Calculated properties

Formula & System & Theory & Remark & Result \\
\hline
pristine (0001) facet of α-phase Al2O3 & surface Al atom (bonded to 3 O, and to Cl of the adsorbate; 0.5 Å above the adsorbate-free surface's top heavy atom) beside reacted SiCl4 (split into Cl3Si (on Al and O) and Cl (on Al)), 0.73 nm⁻² coverage & HSE06 ΔSCF on r2SCAN+rVV10 geometries & its lab check passed, but had no case like this; other products may be lower & ΔBE(Al 2p3/2) vs. the substrate peak -0.81 eV \\
bare AlN(10-10) surface & surface Al atom (bonded to 3 N, and to Cl of the adsorbate; 0.1 Å above the adsorbate-free surface's top heavy atom) beside reacted SiCl4 (split into Cl3Si (on Al and N) and Cl (on Al)), 1.08 nm⁻² coverage & HSE06 ΔSCF on r2SCAN+rVV10 geometries & its lab check passed, but had no case like this; other products may be lower & ΔBE(Al 2p3/2) vs. the substrate peak 1.21 eV \\
bare RuAl(110) surface & surface Al atom (bonded to 6 Ru and 4 Al, and to Ta of the adsorbate; 0.1 Å below the adsorbate-free surface's top heavy atom; one of 2 alike) beside intact adsorbed Ta(NMe2)5, 1.00 nm⁻² coverage & PBEsol ΔSCF on r2SCAN+rVV10 geometries & its lab check passed, but had no case like this; at best metastable, as a reacted form is lower & ΔBE(Al 2p3/2) vs. the substrate peak 0.12 eV \\
bare NiAl(110) surface & surface Al atom (bonded to 6 Ni and 2 Al, and to 2 F of the adsorbate; 0.2 Å above the adsorbate-free surface's top heavy atom) beside reacted XeF2 (split into Xe (with no bond to the surface) and 2 × F (on Al)), 1.08 nm⁻² coverage & r2SCAN ΔSCF on r2SCAN+rVV10 geometries & its lab check passed, but had no case like this; other products may be lower & ΔBE(Al 2p3/2) vs. the substrate peak 1.20 eV; initial-state contribution to the Al 2p3/2 core-level shift relative to the substrate peak 1.09 eV; relaxation contribution to the Al 2p3/2 chemical shift with respect to the substrate peak 0.11 eV \\